Computed values

Formula  System  Method  Remark  Result
C–SiCl$_{2}$ bond scission in cyclo[CH(SiCl$_{2}$)CHCHCHCH]* giving (Cp)* + SiCl$_{2}$* on Si/Ti-terminated C54-TiSi$_{2}$(131) (lattice axes a < b < c)  -  harmonic transition-state theory on RPBE//rev-vdW-DF2  -  log10 of the forward rate constant in s⁻¹ (200 °C) 6.4; log10 of the forward rate constant in s⁻¹ (300 °C) 7.7; log10 of the forward rate constant in s⁻¹ (400 °C) 8.6; log10 of the backward rate constant in s⁻¹ (300 °C, per site at unit coverages) -5.2
AlHCl2* → AlCl2* + H* on D0₂₃-ZrAl3(110), Al-terminated  -  harmonic transition-state theory on rev-vdW-DF2  this method missed its lab check on barriers  log10 of the forward rate constant in s⁻¹ (200 °C) 10.7; log10 of the forward rate constant in s⁻¹ (300 °C) 11.2; log10 of the forward rate constant in s⁻¹ (400 °C) 11.6; log10 of the backward rate constant in s⁻¹ (300 °C, per site at unit coverages) 11.8; log10 of the reaction probability per collision from the gas (300 °C) 0.0
reaction Ni(dmap)2* → Ni(CH3N(CH3)CH2C(CH3)O)(dmap)* + H* on Ni/Si-terminated NiSi(111) precovered with 5.2 Cl per nm²  1.54 nm² cell, dmap: 1-dimethylamino-2-propoxide  harmonic transition-state theory on rev-vdW-DF2  this method missed its lab check on clean surfaces' barriers; the layer rearranges into a higher form than its reference, and a lower one may exist; the search may have missed a lower arrangement of the layer; may be too fast, as any rise to the separated fragments isn't counted  log10 of the forward rate constant in s⁻¹ (200 °C) -1.0; log10 of the forward rate constant in s⁻¹ (300 °C) 1.6; log10 of the forward rate constant in s⁻¹ (400 °C) 3.4; log10 of the reaction probability per collision from the gas (300 °C, if the layer doesn't block it) 0.0
elementary step MoO$_{2}$I$_{2}$* → MoOI$_{2}$* + O* on CO-covered Mo(110) with 10.7 preadsorbed CO per nm²  slab cell with a surface area of 1.12 nm²  harmonic transition-state theory on rev-vdW-DF2  this method missed its lab check on clean surfaces' barriers; the layer rearranges into a higher form than its reference, and a lower one may exist; the saddle has no imaginary mode on a rigid slab; may be too fast, as any rise to the separated fragments isn't counted  log10 of the forward rate constant in s⁻¹ (200 °C) 4.4; log10 of the forward rate constant in s⁻¹ (300 °C) 5.8; log10 of the forward rate constant in s⁻¹ (400 °C) 6.8
Zn(N(CH$_{3}$)$_{2}$)(C$_{2}$H$_{5}$)_ads → Zn(C$_{2}$H$_{5}$)_ads + N(CH$_{3}$)$_{2}$_ads on W(110)  -  harmonic transition-state theory on r2SCAN+rVV10//rev-vdW-DF2  the same calculation in rev-vdW-DF2 missed its lab check on barriers; no saddle, as the path falls straight to the products  log10 of the forward rate constant in s⁻¹ (200 °C) 12.0; log10 of the forward rate constant in s⁻¹ (300 °C) 12.1; log10 of the forward rate constant in s⁻¹ (400 °C) 12.2; log10 of the backward rate constant in s⁻¹ (300 °C, per site at unit coverages) 7.3
CH$_{2}$CC(ads) → CHCC(ads) + H(ads) on HfN(100) with mixed Hf/N termination  -  harmonic transition-state theory on r2SCAN+rVV10//rev-vdW-DF2  the same calculation in rev-vdW-DF2 missed its lab check on barriers  log10 of the forward rate constant in s⁻¹ (200 °C) 1.1; log10 of the forward rate constant in s⁻¹ (300 °C) 3.2; log10 of the forward rate constant in s⁻¹ (400 °C) 4.7; log10 of the backward rate constant in s⁻¹ (300 °C, per site at unit coverages) 3.4
reaction ZrCp2Cl2* → ZrCp2Cl* + Cl* on Si-terminated ZrSi2(021) (axes c < a < b)  -  harmonic transition-state theory on optB88-vdW//rev-vdW-DF2  the same calculation in rev-vdW-DF2 missed its lab check on barriers; DFT didn't follow the whole path  log10 of the forward rate constant in s⁻¹ (200 °C) 9.2; log10 of the forward rate constant in s⁻¹ (300 °C) 9.8; log10 of the forward rate constant in s⁻¹ (400 °C) 10.2; log10 of the backward rate constant in s⁻¹ (300 °C, per site at unit coverages) 7.3; log10 of the reaction probability per collision from the gas (300 °C) 0.0
dissociation of adsorbed CH$_{3}$NH$_{2}$ into adsorbed CH$_{2}$NH$_{2}$ and H on Mo/Si-terminated tetragonal MoSi$_{2}$(110)  -  harmonic transition-state theory on RPBE//rev-vdW-DF2  -  log10 of the forward rate constant in s⁻¹ (200 °C) -3.7; log10 of the forward rate constant in s⁻¹ (300 °C) -1.0; log10 of the forward rate constant in s⁻¹ (400 °C) 1.0; log10 of the backward rate constant in s⁻¹ (300 °C, per site at unit coverages) 4.0; log10 of the reaction probability per collision from the gas (300 °C) -12.2
the reaction Si3H8* → SiH3SiH2SiH2* + H* on Si-terminated IrSi(011) (axes b < a < c) precovered with 8.9 Cl per nm²  1.57 nm² cell  harmonic transition-state theory on optB88-vdW//rev-vdW-DF2  the same calculation in rev-vdW-DF2 missed its lab check on clean surfaces' barriers; the saddle has no imaginary mode on a rigid slab; DFT didn't follow the whole path  log10 of the forward rate constant in s⁻¹ (200 °C) 6.4; log10 of the forward rate constant in s⁻¹ (300 °C) 7.1; log10 of the forward rate constant in s⁻¹ (400 °C) 7.6; log10 of the backward rate constant in s⁻¹ (300 °C, per site at unit coverages) 2.1
reaction Al(acac)(CH3)* → Al(acac)* + CH3* on Al-terminated NiAl(100)  acac: acetylacetonate  harmonic transition-state theory on r2SCAN+rVV10//rev-vdW-DF2  the same calculation in rev-vdW-DF2 missed its lab check on barriers  log10 of the forward rate constant in s⁻¹ (200 °C) -2.2; log10 of the forward rate constant in s⁻¹ (300 °C) 0.5; log10 of the forward rate constant in s⁻¹ (400 °C) 2.4; log10 of the backward rate constant in s⁻¹ (300 °C, per site at unit coverages) 5.5
reaction Al(C2H5)(acac)* → Al(acac)* + C2H5* on Al/Cu-terminated η2-CuAl(001) (axes b < c < a)  acac: acetylacetonate  harmonic transition-state theory on optB88-vdW//rev-vdW-DF2  the same calculation in rev-vdW-DF2 missed its lab check on barriers; the barrier may be too low, as DFT didn't follow the whole path; a much lower path may exist  log10 of the forward rate constant in s⁻¹ (200 °C) -4.5; log10 of the forward rate constant in s⁻¹ (300 °C) -1.2; log10 of the forward rate constant in s⁻¹ (400 °C) 1.1; log10 of the backward rate constant in s⁻¹ (300 °C, per site at unit coverages) 2.6
reaction tmeda* → CH3N(CH2)CH2CH2N(CH3)CH3* + H* on Al-terminated Ni2Al3(10-11)  tmeda: tetramethylethylenediamine  harmonic transition-state theory on rev-vdW-DF2  this method missed its lab check on barriers  log10 of the forward rate constant in s⁻¹ (200 °C) 1.3; log10 of the forward rate constant in s⁻¹ (300 °C) 3.3; log10 of the forward rate constant in s⁻¹ (400 °C) 4.8; log10 of the backward rate constant in s⁻¹ (300 °C, per site at unit coverages) -2.5; log10 of the reaction probability per collision from the gas (300 °C) -2.3
reaction Al(CH3)2Cl* → Al(CH3)2* + Cl* on Al-terminated RuAl(100) precovered with 2.5 Me-amd per nm²  1.61 nm² cell, Me-amd: N,N'-dimethylacetamidinate  harmonic transition-state theory on r2SCAN+rVV10//rev-vdW-DF2  the same calculation in rev-vdW-DF2 missed its lab check on clean surfaces' barriers; the saddle has no imaginary mode on a rigid slab; the layer rearranges into a higher form than its reference, and a lower one may exist; may be too fast, as any rise to the separated fragments isn't counted  log10 of the forward rate constant in s⁻¹ (200 °C) 7.9; log10 of the forward rate constant in s⁻¹ (300 °C) 8.8; log10 of the forward rate constant in s⁻¹ (400 °C) 9.4
the reaction (CH3)2NNH2* → CH3N(CH2)NH2* + H* on Ru(0001) precovered with 2.5 acac per nm²  1.59 nm² cell, acac: acetylacetonate  harmonic transition-state theory on RPBE//rev-vdW-DF2  may be too fast, as any rise to the separated fragments isn't counted  log10 of the forward rate constant in s⁻¹ (200 °C) 6.3; log10 of the forward rate constant in s⁻¹ (300 °C) 7.5; log10 of the forward rate constant in s⁻¹ (400 °C) 8.3
the reaction ScCp2Cl* → ScCpCl* + (Cp)* on Al/Sc-terminated Al3Sc(111) precovered with 15.3 Al per nm²  2.03 nm² cell  harmonic transition-state theory on optB88-vdW//rev-vdW-DF2  the same calculation in rev-vdW-DF2 missed its lab check on clean surfaces' barriers; the surface itself rearranges; the layer rearranges into a higher form than its reference, and a lower one may exist; only an estimate, as no saddle converged; may be too fast, as any rise to the separated fragments isn't counted; DFT didn't follow the whole path  log10 of the forward rate constant in s⁻¹ (200 °C) 0.5; log10 of the forward rate constant in s⁻¹ (300 °C) 2.7; log10 of the forward rate constant in s⁻¹ (400 °C) 4.2; log10 of the reaction probability per collision from the gas (300 °C) 0.0
(CH3)2NNH2* → N(CH3)2* + NH2* on CH2CHCH2/Rh(111) (CH2CHCH2 precoverage = 3.0 nm⁻²)  1.01 nm² cell  harmonic transition-state theory on optB88-vdW//rev-vdW-DF2  the same calculation in rev-vdW-DF2 missed its lab check on clean surfaces' barriers; may be too fast, as any rise to the separated fragments isn't counted  log10 of the forward rate constant in s⁻¹ (200 °C) 10.4; log10 of the forward rate constant in s⁻¹ (300 °C) 11.0; log10 of the forward rate constant in s⁻¹ (400 °C) 11.4
bond cleavage in SiCl$_{4}$* forming SiCl$_{3}$* + Cl* on Si-terminated tetragonal WSi$_{2}$(112) after preadsorption of 8.0 Cl atoms nm⁻²  slab cell with a surface area of 1.24 nm²  harmonic transition-state theory on rev-vdW-DF2  this method missed its lab check on clean surfaces' barriers; the surface itself rearranges; the layer has a lower arrangement that the search missed; the barrier may be too high, as the path starts above the reactants' lowest state; the layer rearranges into a higher form than its reference, and a lower one may exist; may include a further rebuilding of the surface; may be too fast, as any rise to the separated fragments isn't counted  log10 of the forward rate constant in s⁻¹ (200 °C) -19.4; log10 of the forward rate constant in s⁻¹ (300 °C) -14.0; log10 of the forward rate constant in s⁻¹ (400 °C) -10.2
reaction Ta(CH$_{3}$)$_{3}$Cl$_{2}$* → Ta(CH$_{3}$)$_{2}$Cl$_{2}$* + CH$_{3}$* on Si-terminated TaSi$_{2}$(10-12) precovered with 6.5 CH$_{3}$ per nm²  slab cell with a surface area of 1.53 nm²  harmonic transition-state theory on r2SCAN+rVV10//rev-vdW-DF2  the same calculation in rev-vdW-DF2 missed its lab check on clean surfaces' barriers; the surface itself rearranges; the layer rearranges into a higher form than its reference, and a lower one may exist; may be too fast, as any rise to the separated fragments isn't counted  log10 of the forward rate constant in s⁻¹ (200 °C) -6.4; log10 of the forward rate constant in s⁻¹ (300 °C) -3.9; log10 of the forward rate constant in s⁻¹ (400 °C) -2.1; log10 of the reaction probability per collision from the gas (300 °C, if the layer doesn't block it) -16.4
reaction Sc(MeCp)* → Sc* + (MeCp)* on Sc/Si-terminated ScSi(010) (axes c < a < b)  -  harmonic transition-state theory on rev-vdW-DF2  this method missed its lab check on barriers; the saddle has no imaginary mode on a rigid slab; DFT didn't follow the whole path  log10 of the forward rate constant in s⁻¹ (200 °C) 0.5; log10 of the forward rate constant in s⁻¹ (300 °C) 2.5; log10 of the forward rate constant in s⁻¹ (400 °C) 3.9; log10 of the backward rate constant in s⁻¹ (300 °C, per site at unit coverages) 8.9
SiF$_{2}$I(ads) → SiFI(ads) + F(ads) on HfSi(210) (Si termination, b < c < a setting)  -  harmonic transition-state theory on RPBE//rev-vdW-DF2  -  log10 of the forward rate constant in s⁻¹ (200 °C) 9.9; log10 of the forward rate constant in s⁻¹ (300 °C) 10.5; log10 of the forward rate constant in s⁻¹ (400 °C) 10.9; log10 of the backward rate constant in s⁻¹ (300 °C, per site at unit coverages) 8.9
reaction Ir(CH2CH)(acac)* → Ir(acac)* + CH2CH* on Ir(100)  acac: acetylacetonate  harmonic transition-state theory on rev-vdW-DF2  this method missed its lab check on barriers  log10 of the forward rate constant in s⁻¹ (200 °C) 7.0; log10 of the forward rate constant in s⁻¹ (300 °C) 8.3; log10 of the forward rate constant in s⁻¹ (400 °C) 9.2; log10 of the backward rate constant in s⁻¹ (300 °C, per site at unit coverages) 4.9
MoOI$_{4}$* → MoI$_{4}$* + O* on the Si-terminated Mo$_{5}$Si$_{3}$(110) surface  -  harmonic transition-state theory on r2SCAN+rVV10//rev-vdW-DF2  the same calculation in rev-vdW-DF2 missed its lab check on barriers; the barrier may be far too high, as the path may not begin at the reactant's lowest pose  log10 of the forward rate constant in s⁻¹ (200 °C) 6.2; log10 of the forward rate constant in s⁻¹ (300 °C) 7.4; log10 of the forward rate constant in s⁻¹ (400 °C) 8.2; log10 of the backward rate constant in s⁻¹ (300 °C, per site at unit coverages) 4.6; log10 of the reaction probability per collision from the gas (300 °C) 0.0
reaction AlH3(N(CH3)3)* → AlH3* + N(CH3)3* on Al-terminated γ-TiAl(110) precovered with 6.6 I per nm²  slab cell with a surface area of 1.37 nm²  harmonic transition-state theory on r2SCAN+rVV10//rev-vdW-DF2  the same calculation in rev-vdW-DF2 missed its lab check on clean surfaces' barriers; the layer rearranges into a higher form than its reference, and a lower one may exist; it may split as it lands; the surface itself rearranges; may include a further rebuilding of the surface; no saddle, and the path may rise further; the slab's lower magnetic state isn't used; may be too fast, as any rise to the separated fragments isn't counted  log10 of the forward rate constant in s⁻¹ (200 °C) 1.6; log10 of the forward rate constant in s⁻¹ (300 °C) 3.8; log10 of the forward rate constant in s⁻¹ (400 °C) 5.4
reaction Pt(CH3)2(CO)2* → Pt(CH3)2(CO)* + CO* on Si-terminated PtSi(011) (axes b < a < c) precovered with 2.5 H per nm²  slab cell with a surface area of 1.58 nm²  harmonic transition-state theory on RPBE//rev-vdW-DF2  it may split as it lands; only an estimate, as no saddle converged; may be too fast, as any rise to the separated fragments isn't counted  log10 of the forward rate constant in s⁻¹ (200 °C) 7.4; log10 of the forward rate constant in s⁻¹ (300 °C) 8.3; log10 of the forward rate constant in s⁻¹ (400 °C) 8.9